When iridium in an interstitial position in diamond cubic Si in #227 (charge 0, spin 1/2, about Cs symmetry, nucleus: Ir with 6 Si at 2.33 to 2.44 Å, part of the defect, 2.33 Å from the atom with the most spin) is calculated with DD-PBE0 on HSE06 geometries, the atomic spin population (Voronoi partitioning) is 0.144 electrons.

We ran r²SCAN on HSE06 geometries on the vacancy–lanthanum complex (V$_{\mathrm{O}}$–La$_{\mathrm{Hf}}$) in monoclinic HfO$_{2}$ in #14 (charge +2, spin 1/2, on the O site with 3 Hf at a mean 2.08 Å, about C1 symmetry, nucleus: Hf with 6 O at 1.98 to 2.13 Å, 2.13 Å from the atom with the most spin) and found that its atomic spin population (Voronoi partitioning) is -0.021 electrons.

We ran PBEsol on HSE06 geometries on Cr on Si's site in β-Si3N4 in P63/m (charge -1, spin 3/2, about Cs symmetry, nucleus: Si with 4 N at 1.66 to 1.74 Å, 2.97 Å from the atom with the most spin, mean of 2 alike) and found that its atomic spin population (Voronoi partitioning) is 0.029 electrons.

We ran HSE06 on nitrogen replacing oxygen in rutile SnO$_{2}$ in #136 (charge +2, spin 1/2, about C1 symmetry, nucleus: Sn with 6 O at 2.04 to 2.09 Å, 4.31 Å from the atom with the most spin) (remark: this charge is never the stable one) and found that its atomic spin population (Voronoi partitioning) is 0.000 electrons.

When the nitrogen–carbon complex (N$_{\mathrm{O}}$–C$_{\mathrm{O}}$) in α-quartz SiO$_{2}$ in #154 (charge 0, spin 1/2, about C1 symmetry, nucleus: Si with 4 O at 1.61 Å, 4.4 Å from the atom with the most spin) is calculated with HSE06, the atomic spin population (Voronoi partitioning) is 0.002 electrons, the local s-channel spin population (PAW-sphere projection) is 0.001 electrons and the integrated p spin density inside the atomic PAW sphere is 0.001 electrons.

We ran HSE06 on the vacancy–oxygen complex (V$_{\mathrm{C}}$–O$_{\mathrm{C}}$) in 4H-SiC (4H polytype, charge +1, spin 1/2, on the hexagonal site of C and the quasi-cubic site of C, about Cs symmetry, nucleus: Si with 3 C at 1.87 to 1.91 Å and 1 Si at 2.62 Å, with the most spin, mean of 2 alike) and found that its atomic spin population (Voronoi partitioning) is 0.229 electrons, its local s-channel spin population (PAW-sphere projection) is 0.025 electrons, its integrated p spin density inside the atomic PAW sphere is 0.088 electrons and its N$_{d}$↑ − N$_{d}$↓ in the atom's PAW sphere is 0.006 electrons.

When germanium replacing hafnium in ordered Hf$_{0.5}$Zr$_{0.5}$O$_{2}$ in #7 (polar orthorhombic phase, Hf and Zr in alternate (001) planes, charge +1, spin 1/2, about C1 symmetry, nucleus: Hf with 7 O at 2.01 to 2.60 Å, 2.6 Å from the atom with the most spin) is calculated with r²SCAN on HSE06 geometries, the atomic spin population (Voronoi partitioning) is -0.004 electrons.

When a vacancy of Si next to interstitial H in zinc-blende SiGe in F-43m (an ordered alloy, charge -1, spin 1, about C3v symmetry, nucleus: Si with 4 Ge at 2.40 to 2.43 Å, 2.43 Å from the atom with the most spin, mean of 6 alike) is calculated with DD-PBE0 on HSE06 geometries, the atomic spin population (Voronoi partitioning) is 0.057 electrons.

We ran r²SCAN on HSE06 geometries on a gallium interstitial in zinc-blende GaP in #216 (charge +2, spin 1/2, about Td symmetry, nucleus: Ga with 4 P at 2.34 to 2.45 Å, 4.86 Å from the atom with the most spin, mean of 4 alike) and found that its atomic spin population (Voronoi partitioning) is 0.054 electrons.

When the carbon–carbon complex (C$_{\mathrm{i}}$–C$_{\mathrm{i}}$) in cubic diamond (C) (charge -1, spin 1/2, about C1 symmetry, nucleus: C with 3 C at 1.49 to 1.54 Å, with the most spin) is calculated with r²SCAN on HSE06 geometries, the atomic spin population (Voronoi partitioning) is 0.325 electrons.

When phosphorus replacing oxygen in InGaZnO$_{4}$ (indium gallium zinc oxide) in #10 (Ga and Zn ordered in rows, charge 0, spin 1/2, on the O site with 2 Ga and 2 Zn at a mean 2.03 Å, about Cs symmetry, nucleus: P with 2 Ga at 2.21 Å and 2 Zn at 2.22 to 2.42 Å, part of the defect and with the most spin) is calculated with r²SCAN on HSE06 geometries (remark: this charge is never the stable one), the atomic spin population (Voronoi partitioning) is 0.551 electrons.

When a substitutional nitrogen atom in diamond-cubic Ge in #227 (at the measured lattice, charge 0, spin 1/2, about C3v symmetry, nucleus: Ge with 1 N at 2.10 Å and 3 Ge at 2.50 Å, 3.44 Å from the atom with the most spin) is calculated with PBEsol on HSE06 geometries (remark: probably depends on the cell's size; sensitive to the k-mesh), the atomic spin population (Voronoi partitioning) is 0.039 electrons.